formula; symmetry; method; average distance between Ta and its 8 nearest neighbours [Å]; average distance between Nb and its 8 nearest neighbours [Å]
TaNb₅W; Cm, #8; r²SCAN; 2.859; 2.845